First-principles data

An O atom (bonded to 4 In; 2.12 Å from the defect) at an O vacancy holding two H (charge +2; as one H on metal and a hydroxyl; the missing O was bonded to 3 In and 1 Zn; nearest metals In at 2.1 Å, In at 2.1 Å, In at 2.6 Å, Zn at 2.9 Å and In at 3.2 Å) in indium zinc oxide (amorphous, 2 In per 1 Zn) was studied in r2SCAN meta-GGA (remark: not checked against measurements; a learned potential made the glass; without the cell's charged background, about 0.2 eV higher per unit of positive charge; with the core hole its sign may differ), where its initial-state O 1s core-level binding energy shift relative to the O average in the defect-free film equals 0.17 eV and its initial-state O 1s core-level shift (CLS) from the same atom's binding energy in the pristine structure equals 0.39 eV.

Within r2SCAN meta-GGA, an O atom (bonded to 1 In, 1 Ga and 1 Zn; 3.59 Å from the defect) at an O vacancy (charge +2; the missing O was bonded to 2 In, 1 Ga and 1 Zn; nearest metals Ga at 2.1 Å, In at 2.3 Å, Zn at 2.6 Å, In at 3.1 Å and Zn at 3.3 Å) in amorphous InGaZnO_x (In/Ga/Zn molar ratio 1/2/1) (remark: not checked against measurements; a learned potential made the glass; without the cell's charged background, about 0.2 eV higher per unit of positive charge; with the core hole its sign may differ) is found to have an initial-state O 1s core-level binding energy shift relative to the O average in the defect-free film of 0.20 eV and an initial-state O 1s core-level shift (CLS) from the same atom's binding energy in the pristine structure of 0.18 eV.

An O atom (bonded to 4 Zn; 2.85 Å from the defect) at an O vacancy holding one H (charge +1; as H on metal; the missing O was bonded to 1 Ga and 3 Zn; nearest metals Zn at 1.9 Å, Ga at 2.0 Å, Zn at 2.0 Å, Zn at 2.4 Å and Zn at 3.1 Å) in gallium zinc oxide (amorphous, 1 Ga per 5 Zn) was studied in r2SCAN meta-GGA (remark: not checked against measurements; a learned potential made the glass; without the cell's charged background, about 0.2 eV higher per unit of positive charge; with the core hole its sign may differ), where its initial-state O 1s core-level binding energy shift relative to the O average in the defect-free film equals -0.05 eV and its initial-state O 1s core-level shift (CLS) from the same atom's binding energy in the pristine structure equals -0.16 eV.

Within r2SCAN meta-GGA, an O atom (bonded to 1 In and 2 Ga; 2.13 Å from the defect) at interstitial H (charge -1; as a hydroxyl; nearest metals Ga at 2.6 Å, In at 2.7 Å, In at 2.9 Å, In at 2.9 Å and Ga at 2.9 Å) in indium gallium oxide (amorphous, 1 In per 1 Ga) (remark: not checked against measurements; a learned potential made the glass; metals trap two of the electrons, and in HSE06 such forms are almost never as stable as charge +1; without the cell's charged background, about 0.2 eV higher per unit of positive charge; with the core hole its sign may differ) is found to have an initial-state O 1s core-level binding energy shift relative to the O average in the defect-free film of 0.09 eV and an initial-state O 1s core-level shift (CLS) from the same atom's binding energy in the pristine structure of 0.04 eV.

An O atom (bonded to 1 Ga and 2 Zn; 2.71 Å from the defect) at an O vacancy with one H 3.1 Å away (charge -1; as H on metal; the missing O was bonded to 1 In, 1 Ga and 2 Zn; the metals nearest to the vacant site are In at 1.7 Å, In at 2.1 Å, Zn at 2.2 Å, Ga at 2.7 Å and Zn at 3.2 Å) in amorphous In-Ga-Zn oxide (In:Ga:Zn = 1:1:2) was studied in r2SCAN meta-GGA (remark: not checked against measurements; a learned potential made the glass; metals trap two of the electrons, and in HSE06 such forms are almost never as stable as charge +1; includes a lasting rearrangement of the glass; without the cell's charged background, about 0.2 eV higher per unit of positive charge; with the core hole its sign may differ), where its initial-state O 1s core-level binding energy shift relative to the O average in the defect-free film equals -0.24 eV and its initial-state O 1s core-level shift (CLS) from the same atom's binding energy in the pristine structure equals 0.43 eV.

An O atom (bonded to 2 In and 2 Zn; 3.90 Å from the defect) at interstitial H (charge +1; as a hydroxyl; nearest metals Zn at 2.5 Å, Zn at 2.5 Å, In at 2.6 Å, Zn at 2.9 Å and Zn at 2.9 Å) in indium zinc oxide (amorphous, 1 In per 1 Zn) was studied in r2SCAN meta-GGA (remark: not checked against measurements; a learned potential made the glass; without the cell's charged background, about 0.2 eV higher per unit of positive charge; with the core hole its sign may differ), where its initial-state O 1s core-level binding energy shift relative to the O average in the defect-free film equals 0.39 eV and its initial-state O 1s core-level shift (CLS) from the same atom's binding energy in the pristine structure equals 0.00 eV.

An O atom (bonded to 3 In and 1 Ga; to 2 In and 1 Ga without the defect; 2.56 Å from the defect) at an O vacancy holding two H (charge +2; as one H on metal and a hydroxyl; the missing O was bonded to 3 In and 1 Ga; nearest metals Ga at 2.0 Å, In at 2.1 Å, In at 2.2 Å, In at 2.4 Å and In at 3.6 Å) in indium gallium oxide (amorphous, 3 In per 1 Ga) was studied in r2SCAN meta-GGA (remark: not checked against measurements; a learned potential made the glass; without the cell's charged background, about 0.2 eV higher per unit of positive charge; with the core hole its sign may differ), where its initial-state O 1s core-level binding energy shift relative to the O average in the defect-free film equals 0.04 eV and its initial-state O 1s core-level shift (CLS) from the same atom's binding energy in the pristine structure equals 0.35 eV.

Within r2SCAN meta-GGA, an O atom (bonded to 2 Ga and 1 Zn; 3.38 Å from the defect) at interstitial H (charge -1; as a hydroxyl; nearest metals Zn at 2.2 Å, Zn at 2.4 Å, Ga at 2.5 Å, Ga at 3.0 Å and Ga at 3.0 Å) in gallium zinc oxide (amorphous, 1 Ga per 1 Zn) (remark: not checked against measurements; a learned potential made the glass; metals trap two of the electrons; includes a lasting rearrangement of the glass; without the cell's charged background, about 0.2 eV higher per unit of positive charge; with the core hole its sign may differ) is found to have an initial-state O 1s core-level binding energy shift relative to the O average in the defect-free film of -0.27 eV and an initial-state O 1s core-level shift (CLS) from the same atom's binding energy in the pristine structure of 0.04 eV.